First-principles data

amorphous In-Zn oxide (In:Zn = 1:5), O atom (bonded to 4 Zn; 3.46 Å from the defect) at interstitial H (charge -1; as a hydroxyl; nearest metals Zn at 2.5 Å, Zn at 2.5 Å, Zn at 2.6 Å, Zn at 2.7 Å and In at 2.9 Å)
functional: HSE06 on r2SCAN geometries
remark: such values missed their lab check; a learned potential made the glass; it may ionize in a larger cell; metals trap two of the electrons, and in HSE06 such forms are almost never as stable as charge +1; includes a lasting rearrangement of the glass
¹⁷O quadrupole coupling constant (C_Q): -0.74 MHz

aminated monoclinic HfO2(001), with 3.8 bridging NH2 and 3.8 bridging OH per nm², then modified (added HF: 0.9 per nm²), recoil ejection of F from the surface, kick along the outward normal to the F atom, which has 2 F-Hf bonds to the surface and lies 1.60 Å below the highest atom, 1.06 nm² cell at 0 K
functional: r2SCAN molecular dynamics
remark: not checked against measurements; the fragment may still share charge with the slab where its flight was stopped
threshold recoil energy: 9.80 eV
ratio of the recoil energy threshold to the removal energy with atoms held fixed: 1.31

InP, complex formed by interstitial H and interstitial H (H_i–H_i), q = 0, D2d
functional: RPBE at r2SCAN's lattice
bond length r(H–H) in the defect center (64-site supercell, one k point): 0.753 angstrom

gaseous Sc(OEt)3, name: triethoxoscandium
functional: ωB97M-V without VV10//ωB97X-D3(BJ)
dipole moment: 0.39 D

bare tetragonal SrTiO3(001), SrO-ended, ordered monolayer of the amine C10H6F17N (R-NH2 → RNH2*, R = 1H,1H,2H,2H-perfluorodecyl), areal density 3.3 nm⁻², 1-molecule supercell
functional: r2SCAN+rVV10 on rev-vdW-DF2 geometries
remark: this kind of calculation missed its lab check; such changes were mostly too negative
work function shift ΔΦ on coating (vacuum-level step, excluding band bending): -0.30 eV

NiSi [Pnma], migration of the P interstitial, P substitutional on a Si site by kick-out in the ground state, highest saddle of [010] migration, P coordinated by 4 Si + 6 Ni
functional: DFT (r2SCAN)
partial charge on phosphorus from Bader analysis: -1.36 e
Bader atomic volume of phosphorus: 13.9 Å3

chd adsorbed on Rh(111) precovered with 3.0 PF3 per nm², 1.01 nm² cell, chd: 1,3-cyclohexadiene
functional: optB88-vdW//rev-vdW-DF2
remark: the same calculation in rev-vdW-DF2 missed its lab check on clean surfaces
binding energy to the surface (negative if bound): -2.27 eV
shift in adsorption energy vs. the clean surface (positive if weaker): 0.04 eV

attack of aqueous OH⁻ that breaks the Si–Si bond of the Si cluster model SiH3-SiH3, associative pathway, 2 additional explicit waters, etchant concentration 1 mol/L
functional: PBE0-D3(BJ)/SMD//B3LYP-D4
remark: this method missed its lab check
G_rel of the reactant complex (RC) at 25 °C, with the infinitely separated reactants set to zero: 29.4 kJ mol⁻¹
ΔG of TS1 for Si-O bond formation at 25 °C with respect to the separate reactants: 40.5 kJ mol⁻¹
relative free energy ΔG of the adduct IM1 at 25 °C (separated reactants taken as zero): 28.4 kJ mol⁻¹
ΔG of the second intermediate vs. separated reactants (bond broken, new group bound to the center, 25 °C): 17.7 kJ mol⁻¹
G_rel of the 3rd TS (H transfer, T = 25 °C, zero at separated reactants): 17.0 kJ mol⁻¹
ΔGPC relative to isolated reactants (T = 25 °C): -65.4 kJ mol⁻¹

LiF(100) slab, ligand transfer F* + SiFCl3 → Cl* + SiF2Cl2, which hands Cl to a top Li atom (originally bonded to 5 F), periodic surface cell, 1.18 nm² in area
functional: rev-vdW-DF2//r2SCAN+rVV10
remark: not checked against measurements
adsorption energy before reaction (negative if bound): -0.30 eV
net reaction energy including product desorption, relative to the separated reactants: -0.13 eV
reaction energy with products still adsorbed, relative to the separated reactants: -0.34 eV
desorption energy of the product molecule: 0.21 eV

amorphous In-Ga-Zn oxide (In:Ga:Zn = 2:3:1), O atom (neighbours Ga at 1.86 Å (which has 4 O), In at 2.10 Å (4 O), In at 2.27 Å (6 O); 3.09 Å from the defect) at an O vacancy with one H 3.0 Å away (charge 0; as H on metal; the missing O was bonded to 2 In, 1 Ga and 1 Zn; the metals nearest to the vacant site are In at 1.9 Å, In at 2.0 Å, In at 2.6 Å, In at 2.9 Å and In at 3.4 Å)
functional: DFT (r2SCAN)
remark: not checked against measurements; a learned potential made the glass; the structure isn't a minimum in HSE06; this form is never the stable one in HSE06
¹⁷O isotropic hyperfine coupling constant: -75.0 MHz
principal ¹⁷O hyperfine coupling constant of smallest magnitude: -58.0 MHz
¹⁷O hyperfine principal value (intermediate in magnitude): -58.0 MHz
oxygen-17 principal hyperfine parameter A of largest magnitude: -109 MHz

beta-Ga2O3 [C2/m], complex formed by substitutional Al on the Ga site and substitutional Li on the Ga site (Al_Ga–Li_Ga), charge 0, spin 1, on the Ga site with 4 O at a mean 1.84 Å and the Ga site with 6 O at a mean 2.00 Å, about C1 symmetry, nucleus: O with 1 Ga at 1.90 Å, 1 Al at 1.94 Å and 1 Li at 1.98 Å, 3.06 Å from the atom with the most spin
functional: DD-PBE0 on HSE06 geometries
isotropic ¹⁷O hyperfine constant A_iso: -29.7 MHz
¹⁷O dipolar hyperfine coupling T (A∥ = a_iso + 2T): -63.3 MHz
nuclear quadrupole coupling constant of ¹⁷O: -12.8 MHz
net unpaired spin inside the atomic Voronoi polyhedron: 0.826 electrons

W2N [I41/amd], freestanding 0.79-nm-thick (001)-oriented thin film, 12-layer slab, W termination on both surfaces, cleavage plane 0.14 Å above the next N plane, 300 K, transport along the lower-conductance in-plane ⟨100⟩ direction
functional: PBEsol on rescaled r2SCAN geometries
remark: not checked against measurements
ballistic conductance per unit width: 4.95 G₀/nm
conductance per unit cross-section in the ballistic limit: 0.490 ×10¹⁵ S/m²
ratio of ballistic conductance per cross-sectional area to that of the bulk: 0.535
σ/σ_bulk in the constant relaxation time approximation with τ = τ_bulk: 0.404

surface reaction SiHCl3_ad → SiHCl2_ad + Cl_ad on Si-terminated TaSi2(10-12) in the presence of 7.9 coadsorbed Br per nm², slab area 1.53 × 10⁻¹⁴ cm² per cell
functional: harmonic transition-state theory on r2SCAN+rVV10//rev-vdW-DF2
remark: the same calculation in rev-vdW-DF2 missed its lab check on clean surfaces' barriers; the surface itself rearranges; the layer rearranges into a lower form than its reference; the layer rearranges into a higher form than its reference, and a lower one may exist; the layer has a lower arrangement that the search missed; may include a further rebuilding of the surface; only an estimate, as no saddle converged
300 °C reverse rate constant per site at unit coverages, log10(k/s⁻¹): -0.6

Ge dangling bond backed by two Si and one Ge near the interface of SiO2 on relaxed Si0.5Ge0.5(001), 1.4 Å into the Si0.5Ge0.5 from interface 1, total charge 0, reaction: Ge-F + H2O → Ge-OH + HF
functional: HISS + transition-state theory with a kT/h prefactor
remark: one path at one site in one model; not checked against measurements
log10 of the zero-point-energy-corrected forward reaction frequency in Hz (s⁻¹) at 125 °C: -1.4
log10 of the zero-point-energy-corrected forward reaction frequency in Hz (s⁻¹) at 400 °C: 4.7
log10 k_−1 (k_−1 in s⁻¹, reverse step, ZPE-corrected) at 125 °C: 0.4
log10 k_−1 (k_−1 in s⁻¹, reverse step, ZPE-corrected) at 400 °C: 5.7

gas-phase dissociation Co(CO)2(NO)(NMe3)⁻ (in loosely held pieces) → Co(CO)2(NO)⁻ + NMe3
functional: ωB97M-V//ωB97X-D3(BJ)
remark: not checked against measurements; spin-contaminated
dissociation energy (T = 0 K): 0.04 eV

Ti substituting for Ni at the Σ5 (310)[001] symmetric tilt grain boundary in fluorite NiSi2, one solute atom per 0.92 nm²
functional: DFT-PBEsol
remark: not checked against measurements; the solute relaxes over 1 Å off that site
segregation energy from its most stable form, off the lattice sites beside an empty Ni site, in bulk NiSi2 (negative if bound) (most stable site): -1.82 eV

p(2×2) asymmetric-dimer reconstruction of clean Ge(100), C atom (bonded to 3 H and C; one of 2 alike) of intact adsorbed acetylacetone (enol), θ = 0.78 nm⁻²
functional: PBEsol ΔSCF on r2SCAN+rVV10 geometries
remark: not checked against measurements
core-level C 1s binding-energy shift relative to C bonded to 3 H and C in gaseous Hacac, a mean over 2 such atoms: -1.56 eV

Si(110), with one H on each top Si atom, band of the antisymmetric Si-C stretch of CH3 bonded to Si (mixed with the rock of CH3 bonded to Si; 2 modes per cell) at the reacting site after the step Si-H* + SiMe3(NMe2) → Si-SiMe3* + HNMe2, 1.3 nm² cell
functional: DFT-PBEsol
remark: the product may have lower forms
mean length of the bonds involved in the stretch: 1.878 angstrom

Ru(acac)(CO) adsorbed on Al/Ru-terminated RuAl(110), acac: acetylacetonate
functional: optB88-vdW//rev-vdW-DF2
remark: the same calculation in rev-vdW-DF2 missed its lab check
E_f (vs. Ru(s), CH4(g), H2O(g), H2(g)): 5.27 eV

InGaZnO4 [P2/m], interstitial O next to interstitial O, with its cations ordered, net spin 0 μB at charge 0 and 1 μB at charge -1, in a metastable form at charge 0
functional: DFT (r2SCAN)
remark: a lower electronic state was found; it has rearranged away from the named sites; one charge is never the lowest (negative U); the pair isn't bound at some charges; one vibration describes it poorly; from an extrapolated curve; such values missed their lab check
Huang–Rhys S of the final charge state -1 after a vertical transition at the geometry of charge state 0: 100

monoclinic ZrO2 [P21/c], Ag migration by the interstitial mechanism, path: the lowest for long-range travel, charge +2
functional: hybrid DFT (HSE06)
remark: a rival form or path lies close; the supercell may bias an open shell's anisotropy; not checked against measurements
slope of migration energy vs. tensile biaxial strain in the (001) plane: -48 meV/%
strain coefficient of the migration energy under uniaxial tension along [100]: -43 meV/%

amorphous phase of In-Ga-Zn-O with 1:1:2 cation stoichiometry, Ga atom (with a share of the trapped electrons; neighbours O at 1.87, 1.90 and 1.90 Å; nearest metal Zn at 2.42 Å; 1.63 Å from the defect) at an O vacancy with one H 3.4 Å away (charge -1; as H on metal; the missing O was bonded to 1 Ga and 3 Zn; the metals nearest to the vacant site are Zn at 1.5 Å, Ga at 1.6 Å, Zn at 2.8 Å, Zn at 3.3 Å and Zn at 3.4 Å)
functional: DFT (r2SCAN)
remark: a learned potential made the glass; metals trap two of the electrons, and in HSE06 such forms are almost never as stable as charge +1
number of s electrons gained within the atom's sphere on introducing the defect: 0.10

gaseous ZnEt(SiMe3), name: ethyl(trimethylsilyl)zinc
functional: binary-encounter-Bethe (BEB) theory on Hartree-Fock orbitals with an ωB97M-V threshold
remark: this method missed its lab check
total electron-impact ionization cross section at the peak: 21.0 Å²

Nb4N3 [I4/mmm], migration of the H interstitial, H in 1-fold N coordination at the rate-determining saddle point for three-dimensional diffusion
functional: DFT (r2SCAN)
lower vibrational energy ħω of H perpendicular to the migration path (host atoms fixed): 205 meV
vibrational quantum of H for the higher of two modes orthogonal to the reaction coordinate (rigid host): 345 meV

MgZnO2 in space group Pmc2₁ with 3.12% Si substitution on the Zn sublattice, 6.6×10²⁰ cm⁻³, ordered alloy, neutral dopants in a periodic supercell, undoped r2SCAN lattice parameters, without SOC
functional: LAK on r2SCAN geometries
remark: the same calculation in HSE06 missed its lab check
Fermi energy EF above the valence-band maximum (VBM): 3.848 eV
blue shift of the absorption edge: 1.003 eV
m*_opt (electrons): 0.507 m0
ħω_p: 1.90 eV

(001)-oriented monoclinic HfO2 on amorphous SiO2, Hf atom (bonded to 7 O at 2.06 to 2.25 Å; 2.7 Å from the defect's centre; 4.1 Å into the monoclinic HfO2 from the interface) at interstitial H (charge +1; 5.6 Å into the monoclinic HfO2 from the interface) in a stack
functional: PBEsol ΔSCF on HSE06 geometries
remark: atoms' shifts narrowly missed their lab check; one small model of the interface; the frozen core made Hf's shifts 21% too large in test molecules
Hf 4f BE shift vs. the mean BE inside defect-free m-HfO2: 0.40 eV
frozen-orbital (initial-state) contribution to the Hf 4f BE shift relative to the mean line of the defect-free monoclinic HfO2 interior: 0.38 eV
Hf 4f ΔBE, final-state part (ref. mean line inside defect-free m-HfO2): 0.02 eV

hydroxylated rutile SnO2(110), with 4.7 terminal OH and 4.7 bridging OH per nm², reaction O-H* + O-SnI3* → (O)2SnI2* + HI (later ligand exchange; following O-H* + SnI4 → O-SnI3* + HI; the grafted Sn is bonded to one O and one OH of the surface), 1.29 nm² cell
functional: transition-state theory on HSE06-D3(BJ)//r2SCAN+rVV10
remark: r2SCAN+rVV10 missed its lab check on barriers; a lower path may exist; sensitive to the slab's thickness; the products lie above the transition state; the saddle may be that of another motion
lg(k/s⁻¹) at 100 °C: -1.8
lg(k/s⁻¹) at 200 °C: 1.4
lg(k/s⁻¹) at 300 °C: 3.5
lg(k/s⁻¹) at 400 °C: 4.9

GeO2 with an amorphous structure, one HF molecule, at one cell's bottleneck, in a ring of 11 Ge and 11 O atoms, centred 2.02 Å from the nearest atom of the undisturbed glass, closest contact H to O 1.41 Å, at the transition state
functional: r2SCAN+rVV10
remark: a learned potential made the glass
net charge of the molecule from Bader analysis: -0.03 e
length of the intramolecular bond (r_intra): 1.013 angstrom
maximum host-atom displacement: 0.33 angstrom
strain energy E_strain of the host glass: 0.64 eV

ethanethiol adsorbed on clean TaC(100), adsorbed without dissociation, 0.78/nm²
functional: r2SCAN+rVV10
E_def(surface): 0.10 eV
adsorbate strain energy (distortion/interaction analysis): 0.04 eV
interaction energy between the distorted adsorbate and distorted surface: -1.25 eV
nonlocal dispersion component of E_ads: -0.36 eV

bare α-Al2O3(1-102), etch step *AlCl2 + HCl(g) → *AlCl2-Cl + H (on 1 Cl) (HCl splitting its H-Cl bond; once the site has reacted with 2 HCl), 1.22 nm² cell
functional: HSE06-D3(BJ)//r2SCAN+rVV10
remark: not checked against measurements; other bonds change too; the product isn't quite the equation's
ΔE_rxn from isolated reactants to product: -0.35 eV

isolated Cu adatom on Ti(0001) under 1.5% biaxial compressive strain
functional: transition-state theory on RPBE with PBEsol's prefactor
remark: not checked against measurements; only a scale, as the barrier is under 3 kT
hopping rate per path in the easiest direction at 25 °C: 1e+12 s⁻¹
hopping rate per path in the easiest direction at 100 °C: 1.2e+12 s⁻¹
hopping rate per path in the easiest direction at 250 °C: 1.4e+12 s⁻¹
hopping rate per path in the easiest direction at 400 °C: 1.5e+12 s⁻¹

ordered AlSb0.125As0.875 [F-43m], substitutional Be on the Al site (Be_Al), ordered alloy, 16e Wyckoff site, As3Sb1 coordination, average bond length 2.49 Å, chemical potentials of the pure elements
functional: rev-vdW-DF2 with HSE06 band edges
remark: not checked against measurements
formation energy ΔEf with the Fermi level at the center of the bandgap: 0.68 eV
ground-state defect charge for EF − EV = Eg/2: -1 e